First-principles data

According to r2SCAN+rVV10, the reaction GeCl2(g) + H* → GeHCl2* (insertion in a surface bond) at a surface Si atom on hydrogen-covered Si(001) with a (2×1) reconstruction (simulation cell of area 2.36 nm²) has a change in the cell's outward dipole (at the transition state, from the surface before the step) of -0.35 e Å, a Hirshfeld charge of the reacting Si atom (at the transition state) of 0.07 e, a Hirshfeld charge of the reacting H atom (at the transition state) of -0.08 e, a Hirshfeld charge of the reacting Ge atom (at the transition state) of 0.21 e and a change in the cell's outward dipole (with the products adsorbed, from the surface before the step) of -0.35 e Å.